First-principles data

When SrSnO3 in Imma is calculated with r2SCAN+D3(BJ)-ATM (remark: without LO-TO splitting), the highest optical phonon frequency at Γ is 772 cm^-1.